[HSE06] CaI6Li2Mg [R3]: computed band gap = 4.48 eV
[r2SCAN+rVV10] Al3B5N5Sb3 [P3m1]: computed band gap = 0.00 eV